First-principles data

## CuBa₂O₃(001) slab (space group Immm)
r2SCAN results
γ_surf: 0.46 J/m^2

## MgTa2N4 (space group Cc)
B3LYP results
formation enthalpy: -1.22 eV/atom

## ordered Sn₀.₇₅Ge₀.₂₅Te (space group I4/mmm)
r²SCAN+rVV10 results
calculated energy gap: 0.00 eV

## NiCrSm₂Si₄(011) slab (space group Pmmn)
r2SCAN results
γ_surf: 1.49 J/m^2

## Th2NiC (space group Cmcm), (101) surface, no spin
r2SCAN results
γ_surf: 1.07 J/m^2

## Nb₄RuBa₃O₁₅ (space group P4/mbm)
r2SCAN results
formation enthalpy: -2.87 eV/atom

## SnAlGaMgAs₄ (space group I-4)
r²SCAN+rVV10 results
net spin moment: 0.00 μ_B/atom

## Li6Mn2ON2S (space group P4mm)
r2SCAN results
shear elastic modulus: 45 GPa
modulus of elasticity: 112 GPa

## CuAg₂SeO₄ (space group Fmmm)
r²SCAN+rVV10 results
formation enthalpy: -0.35 eV/atom

## TaN₂ (tantalum dinitride) (space group C2/m)
r²SCAN+rVV10 results
formation enthalpy: -1.10 eV/atom

## Fe₂LuGeC (space group Cmcm), double counting: fixed, bands: pbesol, kelvin: 600
PBEsol+DMFT at 600 K with a fixed double counting, paramagnetic results
E_g (DMFT, paramagnetic): 0.0 eV
m*/m_band (DMFT): 2.10
Sommerfeld coefficient γ per formula unit from DMFT: 35.2 mJ/(mol K²)
DMFT long-time local moment along one axis in the paramagnetic state, maximum over sites: 0.74 μ_B
largest single-axis instantaneous local moment from dynamical mean-field theory: 1.87 μ_B

## Be₂₃Si₅N₂₂(100) slab (space group Pm)
r2SCAN results
remark: may be polar
γ_surf: 2.68 J/m^2

## Hf₂FeCuO₆ (space group Pca2₁)
r²SCAN+U results
site magnetic moment (max.): 3.68 μ_B
magnetisation μ_0M: 0.00 T
energy gain of the FM state over the most stable alternative spin configuration: -71 meV per magnetic atom

## FeVB₂O₆ (space group P2₁/c)
r²SCAN+U results
shear elastic modulus: 101 GPa
modulus of elasticity: 258 GPa

## ordered TiFeCoSn₀.₅Ge₀.₅ (space group P-4m2)
r2SCAN results
site magnetic moment (max.): 1.63 μ_B
magnetisation μ_0M: 0.00 T
abs(P(E_F)): 0.00 %
energy gain of the FM state over the most stable alternative spin configuration: -87 meV per magnetic atom

## AuCoO₂ (space group R-3m)
derived from the RPA on the volume (on r²SCAN's orbitals) results
density (RPA): 10.76 g cm⁻³

## Hg₂Ag₂GeO₅ (space group C2)
r2SCAN results
calculated energy gap: 0.31 eV

## GaGe₁₄As (space group F-43m)
r2SCAN results
K_0: 69 GPa

## perovskite calcium metaplumbate
r²SCAN+rVV10 results
shear elastic modulus: 59 GPa
modulus of elasticity: 154 GPa

## Mg2MoO5 (space group P-1)
r2SCAN results
density: 4.28 g cm⁻³
energy relative to competing phases: 11 meV per atom
E_coh: 5.51 eV/atom

## NaAgSiF6 (space group P21212)
r2SCAN results
net spin moment: 0.00 μ_B/atom

## Al₂Mn(001) slab (space group C2/c)
r2SCAN results
γ_surf: 1.11 J/m^2

## CrMnLiO₄ (space group P3₁21)
r²SCAN+U results
calculated direct gap E_g^dir: 1.66 eV

## GeSeS3 (space group Pna21)
r²SCAN+rVV10 results
formation enthalpy: -0.20 eV/atom

## CrSrF₅ (space group P2₁2₁2₁)
r²SCAN+U results
formation enthalpy: -3.58 eV/atom

## Co6Ir (space group R-3)
r2SCAN results
net spin moment: 1.75 μ_B/atom

## GaPt₄Cr₃ (space group P4/mmm)
r2SCAN results
site magnetic moment (max.): 3.25 μ_B
magnetisation μ_0M: 0.36 T
abs(P(E_F)): 27 %
energy gain of the FM state over the most stable alternative spin configuration: -340 meV per magnetic atom

## W₂TiO₇ (space group Pnna)
r²SCAN+U+rVV10 results
remark: the magnetic order is undecided
site magnetic moment (max.): 0.46 μ_B
magnetisation μ_0M: 0.21 T
energy gain of the FM state over the most stable alternative spin configuration: 0.0 meV per magnetic atom

## FeCd₂AgTe₄ (space group I-42m)
r²SCAN+rVV10 results
formation enthalpy: -0.24 eV/atom

## FeMn(001) slab (space group Pmmn)
r2SCAN results
γ_surf: 2.30 J/m^2

## Sn3O2 (space group P21)
r²SCAN+rVV10 results
net spin moment: 0.00 μ_B/atom

## Zn₂GaO₆N (space group P-1)
r²SCAN+rVV10 results
density: 4.35 g cm⁻³
energy relative to competing phases: 70 meV per atom
E_coh: 4.10 eV/atom